DFT results

| Crystal | Space group | Case | Method | Remark | Result | lab value |
|---|---|---|---|---|---|---|
| CdNi4Yb | F-43m, no. 216 | - | GGA-PBEsol | - | V/N 14 Å³/atom | - |
| Al2S5SeZn3 | R3, no. 146 | under biaxial strain of -0.5% in the (0001) plane | RS-DDH | - | computed band-gap energy 3.8 eV | - |
| Al3As2SbSe3Zn3 | Cm, no. 8 | - | PET-MAD-S 1.6 (machine-learned potential) | - | bulk modulus B 58 GPa | - |
| CdCl6Cs2Sr | Fm-3m, no. 225 | - | r²SCAN | without LO-TO splitting | maximum zone-center phonon frequency (no LO-TO splitting) 283 1/cm | - |
| AlLiPdTi | F-43m, no. 216 | - | BEEF-vdW | - | V/N 15 Å³/atom | - |
| HgZnSSe | P3m1 | +2% biaxial strain in the (0001) plane | optPBE-vdW | - | V/N 26 Å³/atom | - |
| Nb4V | R-3m, no. 166 | - | vdW-DF | - | density of states N(E) averaged over approximately E_F ± 0.2 eV 1.672 states/eV per atom | - |
| Ag2GeMgS4 | I-42m, no. 121 | - | GGA-PBEsol | doubtful | static dielectric constant κ 9 | - |
| AlAuSr2 | R3m, no. 160 | - | PET-OMat-S (machine-learned potential) | - | E_f -0.5 eV atom⁻¹ | - |
| SbTiZn2 | P4/mmm, no. 123 | - | PET-OMAD-S (machine-learned potential) | - | E_f -0.2 eV atom⁻¹ | - |
| HfMo3Se2Te6 | P3m1, no. 156 | - | rVV10 | - | V/N 26 Å³/atom | - |
| lead metaniobate (PbNb2O6) | C2/m, no. 12 | under biaxial strain of -1.5% in the (001) plane | ωB97X | - | computed band-gap energy 8.8 eV | - |
| Sn2AsS | R-3m | -3.6% uniaxial strain along [11-20], other dimensions held | HISS | - | density of states N(E) averaged over approximately E_F ± 0.2 eV 0.364 states/eV per atom; average v_F 8.211 10⁵ m/s; uniaxial normal stress (compression negative) -3.704 GPa | - |
| BaGe3Ir | I4mm, no. 107 | - | vdW-DF-C09 | - | V/N 21 Å³/atom | - |
| Cd4MgS3Te2 | R3m, no. 160 | at the lattice parameters of MgZn4S3Te2 | GGA-PBEsol | - | computed smallest valence-to-conduction band gap at the same k-point 0.227 eV | - |
| ordered Ta0.5Nb0.5Co3 | Fm-3m, no. 225 | under biaxial strain of +2% in the (110) plane | HSE06 | - | density of states N(E) averaged over approximately E_F ± 0.2 eV 0.375 states/eV per atom; E_strained − E_unstrained 15.75 meV/atom; mean in-plane stress σ_∥ (positive = tensile) 10.59 GPa | - |
| Mg2CoSn | P63/mmc | +2% uniaxial strain along [11-20], other dimensions held | SevenNet-0 (machine-learned potential) | - | E_strained − E_unstrained 2.644 meV/atom; uniaxial normal stress (compression negative) 2.267 GPa | - |
| CSi6Sn | Pm, no. 6 | under biaxial strain of -2.25% in the (100) plane | GFN1-xTB (tight binding) | - | computed band-gap energy 0.0 eV | - |
| KLiNaSe4V | I-4, no. 82 | - | r²SCAN | - | electron band mass 1.29 m_e | - |
| NaCl-type magnesium selenide | - | ε_[111] = -1.5%, uniaxial | HSE06 | - | computed band-gap energy 2.5 eV | unstrained MgSe (zincblende, F-43m): band gap 4.0 eV |
| Al2B3N5 | I-4m2 | at 2 GPa | r²SCAN | without LO-TO splitting | maximum zone-center phonon frequency (no LO-TO splitting) 1150 1/cm | - |
| CaO6Sc2Sn | R3, no. 146 | - | GGA-PBEsol | - | computed band-gap energy 3.6 eV | - |
| SnTe3 | P4/mmm | - | PET-OMAD-S (machine-learned potential) | - | V/N 31 Å³/atom | - |
| Hf2N4RuZr | P-6m2, no. 187 | - | GGA-PBEsol | - | V/N 11 Å³/atom | - |
| AcScF6 | R-3m | at 8 GPa | r²SCAN | - | static dielectric constant κ 14 | - |
| AcF2I | P-3m1 | -2.4% uniaxial strain along [1-100] | r²SCAN+D3(BJ) | - | mean ε_trans 0.706 % | - |
| CsYTe2 | P-3m1 | - | PET-OMat-S (machine-learned potential) | - | bulk modulus B 26 GPa | - |
| cobalt distannide (CoSn2) | I4/mcm, no. 140 | ε_[100] = +1.2%, uniaxial | HSE06 | - | density of states N(E) averaged over approximately E_F ± 0.2 eV 0.317 states/eV per atom; E_strained − E_unstrained 1.751 meV/atom; uniaxial normal stress (compression negative) 2.507 GPa | - |
| ordered Ge0.7Si0.3 | R3m, no. 160 | under biaxial strain of +0.8% in the (11-20) plane | r²SCAN | - | lattice parameter c 48.83 Å; mass per unit volume 4.434 g/cm^3; avg. NN distance r_NN 2.416 Å; distance from germanium to the closest atom in its first coordination shell 2.418 Å; longest center-to-vertex distance in the Ge coordination polyhedron 2.474 Å; (11-20) out-of-plane strain -0.319 % | - |
| Hf3MgN4 | Pm-3m, no. 221 | - | PET-MAD-S 1.6 (machine-learned potential) | - | VRH shear modulus G 174.2 GPa; Young's modulus (Voigt–Reuss–Hill average) 422.1 GPa; C11 532.3 GPa; C12 99.14 GPa; C44 150.6 GPa; polycrystalline Poisson's ratio ν (Hill average) 0.211 | - |
| CdHfN2 | R-3m, no. 166 | - | SOGGA | - | V/N 15 Å³/atom | - |
| STeTi | P-6m2, no. 187 | at the lattice parameters of MoSTe | r²SCAN+D3(BJ)+SOC | doubtful | magnetic moment per atom 0.1 μB/atom | - |